DFT results

Calculations on interstitial O in Mo5C2 in C2/c with r²SCAN yield a single-atom oxygen binding energy in the host of 1.58 eV, a ΔV_rel(O_i) of 5.8 Å^3 and a change in total cell magnetisation on addition of one oxygen atom of 0.00 μB.
With r²SCAN, we obtain for O_i in AlTa4C3 in P63/mmc, hexagonal a single-atom oxygen binding energy in the host of 3.83 eV, a ΔV_rel(O_i) of 2.3 Å^3 and a change in total cell magnetisation on addition of one oxygen atom of 0.00 μB.
Calculations on O_i in TaTi5C5 in C2/m, monoclinic with r²SCAN yield a single-atom oxygen binding energy in the host of 5.81 eV, a ΔV_rel(O_i) of -0.3 Å^3 and a change in total cell magnetisation on addition of one oxygen atom of 0.00 μB.
With r²SCAN, we obtain for O_i in TiZr2C2 in C2/m, monoclinic a single-atom oxygen binding energy in the host of 5.91 eV, a ΔV_rel(O_i) of 0.2 Å^3 and a change in total cell magnetisation on addition of one oxygen atom of 0.00 μB.
Calculations on O_i in Zr5HfN5 in C2/m, monoclinic with r²SCAN yield a single-atom oxygen binding energy in the host of 4.89 eV, a ΔV_rel(O_i) of -0.3 Å^3 and a change in total cell magnetisation on addition of one oxygen atom of 0.00 μB.
Calculations on interstitial O in Hf2ZrNi4Si4 in Immm with r²SCAN yield a single-atom oxygen binding energy in the host of 1.50 eV, a ΔV_rel(O_i) of 9.2 Å^3 and a change in total cell magnetisation on addition of one oxygen atom of 0.00 μB.
With r²SCAN, we obtain for O_i in Zr2GeN in P63/mmc, hexagonal a single-atom oxygen binding energy in the host of 2.79 eV, a ΔV_rel(O_i) of 6.4 Å^3 and a change in total cell magnetisation on addition of one oxygen atom of 0.00 μB.
With r²SCAN, we obtain for O_i in Hf4N3 in R3m, rhombohedral a single-atom oxygen binding energy in the host of 5.16 eV, a ΔV_rel(O_i) of 0.0 Å^3 and a change in total cell magnetisation on addition of one oxygen atom of -4.95 μB.
With r²SCAN, we obtain for interstitial O in Zr9TiIn2 in P4/mmm a single-atom oxygen binding energy in the host of 6.07 eV, a ΔV_rel(O_i) of 1.2 Å^3 and a change in total cell magnetisation on addition of one oxygen atom of 0.00 μB.
Calculations on O_i in V2Nb2C3 in C2/m, monoclinic with r²SCAN yield a single-atom oxygen binding energy in the host of 2.68 eV, a ΔV_rel(O_i) of 5.4 Å^3 and a change in total cell magnetisation on addition of one oxygen atom of 0.00 μB.
With r²SCAN, we obtain for O_i in GaHf2C in P63/mmc, hexagonal a single-atom oxygen binding energy in the host of 3.35 eV, a ΔV_rel(O_i) of 9.8 Å^3 and a change in total cell magnetisation on addition of one oxygen atom of 0.00 μB.
Calculations on O_i in Cu3Pt5 in R-3m, rhombohedral with r²SCAN yield a single-atom oxygen binding energy in the host of -0.57 eV, a ΔV_rel(O_i) of 8.5 Å^3 and a change in total cell magnetisation on addition of one oxygen atom of 0.00 μB.
Calculations on O_i in Pd9Ba2Sb3 in C2/c, monoclinic with r²SCAN yield a single-atom oxygen binding energy in the host of 1.65 eV, a ΔV_rel(O_i) of 10.8 Å^3 and a change in total cell magnetisation on addition of one oxygen atom of 0.00 μB.
With DFT-LDA, we obtain for interstitial O in La2Ir2Si in C2/c a single-atom oxygen binding energy in the host of 4.51 eV, a ΔV_rel(O_i) of 6.2 Å^3 and a change in total cell magnetisation on addition of one oxygen atom of 0.00 μB.
Calculations on interstitial O in Sr2Ga2O5 in Pbca with r²SCAN yield a single-atom oxygen binding energy in the host of -0.94 eV, a ΔV_rel(O_i) of 5.1 Å^3 and a change in total cell magnetisation on addition of one oxygen atom of 0.00 μB.
Calculations on O_i in La8Ge5Bi in I-4, tetragonal with GGA-PBEsol yield a single-atom oxygen binding energy in the host of 4.36 eV, a ΔV_rel(O_i) of 18.4 Å^3 and a change in total cell magnetisation on addition of one oxygen atom of 0.00 μB.